Simulation summary

Task: estimate the PBEsol result for Sn<sub>2</sub>Au<sub>3</sub>Pd<sub>2</sub> (C2/m, #12).
Answer: DOS within ~0.2 eV of E<sub>F</sub> 0.281 states/eV per atom

Q: What does r2SCAN+rVV10+SOC give for Ta<sub>9</sub>As<sub>2</sub>Te<sub>16</sub> (P1, #1) (middle impurity pair) (remark: doubtful: it includes the strain energy of another functional's geometry)?
A: The binding energy E<sub>b</sub> of the defect pair (negative for attraction) is 0.190 eV.

Q: What does HSE06 give for the (010) surface of Pb3CdSeTe3 (Amm2) (22.0 Å film) (remark: doubtful: the cell's symmetry or starting geometry may have kept it from a lower structure)?
A: The electron affinity (EA) is 4.14 eV.

Task: estimate the r2SCAN-L result for the neutral point defect Sc<sub>i</sub> in HfScBa<sub>2</sub>O<sub>6</sub> (Fm-3m, #225) (vs. pure elements, 30 atoms/cell) (remark: doubtful: it includes the strain energy of another functional's geometry).
Answer: energy of formation -5.38 eV